Simulation summary

1. Mn on the Al site at the (112)[1-10] symmetric tilt grain boundary in θ-CuAl2, substitutional at the most compressed Al site, one solute per 0.83 nm²: r²SCAN (remark: not checked against measurements) solute segregation energy, referenced to a substitutional site in bulk CuAl2 (negative values favour segregation) -0.18 eV